Computed values

GeTiCSn (space group P3m1); r2SCAN+rVV10; calculated band gap 0.0 eV
titanium indium oxide (Ti3InO6) (space group R3); SevenNet-l3i5 (machine-learned potential); single-crystal elastic constant C44 39.76 GPa
mercury magnesium sulfide (HgMgS2) (space group P3m1), under uniaxial strain of +2% in the [0001] direction, other dimensions fixed; BLYP; ΔE vs. the undeformed cell 2.667 meV/atom; tension-positive uniaxial stress 1.562 GPa
Ga5AlP6 (space group Cm), -1% biaxial strain in the (001) plane; PET-OMAD-S+D3(BJ) (machine-learned potential); ΔE vs. the undeformed cell 2.287 meV/atom; average in-plane normal stress (+ tensile, − compressive) -1.895 GPa
AlB2-type NbB2 (space group P6/mmm); SevenNet-l3i5 (machine-learned potential); min. optical phonon freq. at Γ (imag. as negative) 336.2 1/cm
Ba2Zn3As2O2 (space group I4/mmm), -1.5% biaxial strain in the (100) plane; PBEsol+D3; calculated smallest direct gap 0.315 eV
niobium titanium oxide (NbTi3O8) (space group C2/m), (001)-plane biaxial strain: +0.75%; PBE; unit cell dimension a 9.483 Å; cell length b 6.031 Å; lattice parameter c 4.663 Å; density ρ 4.539 g/cc; nearest-neighbor distance averaged over all atoms 1.991 Å; distance from niobium to the closest atom in its first coordination shell 2.002 Å
Pb5STe4 (space group I4/mmm); PET-OMAD-S (machine-learned potential); bulk modulus 41 GPa
cubic indium mononitride, uniaxial strain ε = -1% along [111]; PET-OMat-S (machine-learned potential); min. optical phonon freq. at Γ (imag. as negative) 437.1 1/cm
Sr2CoMnO5 (space group P4/mmm), +2.4% uniaxial strain along [001]; PBE; calculated band gap 0.0 eV
lead nickel telluride (Pb3NiTe4) (space group R3m); rev-vdW-DF2; E_f -0.1 eV/atom
TaNbCN (space group P3m1); optB88-vdW; D(E) averaged from about 0.2 eV below to about 0.2 eV above E_F 0.619 states/eV per atom